[GGA-PBEsol] YTaN2 in P3m1, P3m1 order with 25% unlike pairs: density of states within about 0.4 eV of the Fermi level = 0.262 states/eV per atom, energy relative to the P63/mmc order = 195.4 meV/atom
[r²SCAN] AuMg2Pt9 in P4/mmm: density of states within about 0.4 eV of the Fermi level = 0.740 states/eV per atom, shear modulus (Hill average) = 68.10 GPa, Young's modulus (Hill average) = 185.0 GPa, elastic constant C11 = 283.1 GPa, elastic constant C12 = 189.3 GPa, elastic constant C13 = 180.9 GPa
[optB88-vdW] FeIr2Zn in P4/mmm, +1% biaxial strain in the (001) plane: density of states within about 0.4 eV of the Fermi level = 0.852 states/eV per atom, largest spin moment on one atom = 2.386 μB
[r2SCAN-L] 4H(a)-tantalum diselenide, strained +3.6% in shear between [1-100] and [0001]: density of states within about 0.4 eV of the Fermi level = 0.664 states/eV per atom
[MS-PBEl] Co6Ge4SiSn in P6/mmm (remark: doubtful): density of states within about 0.4 eV of the Fermi level = 0.394 states/eV per atom
[r²SCAN] CoFeSiZr in P4222: density of states within about 0.4 eV of the Fermi level = 0.758 states/eV per atom
[GGA-PBEsol] LaO12Ti7 in Im-3: density of states within about 0.4 eV of the Fermi level = 0.797 states/eV per atom, spin polarisation near the Fermi level = 51.06 %, largest spin moment on one atom = 1.045 μB
[v2-sregTM] Ge3Ni2Si in Aem2, 1.5 GPa: density of states within about 0.4 eV of the Fermi level = 0.354 states/eV per atom
[r2SCAN+rVV10] ZrTiSe2Te2 in P-3m1: density of states within about 0.4 eV of the Fermi level = 0.375 states/eV per atom
[GGA-PBEsol] Pd8Sn3 in C2/m (remark: doubtful: the average over energy may be far from the value at the Fermi level itself, and can even change the other way): density of states within about 0.4 eV of the Fermi level = 0.431 states/eV per atom
[HSE] CoFeNi5Pd4 in Cm, -1.5% equibiaxial strain in (001): density of states within about 0.4 eV of the Fermi level = 0.326 states/eV per atom, spin polarisation near the Fermi level = -39.07 %, largest spin moment on one atom = 3.502 μB
[LDA] TaSiC2 in P3m1, +1.6% biaxial strain in the (0001) plane: density of states within about 0.4 eV of the Fermi level = 0.334 states/eV per atom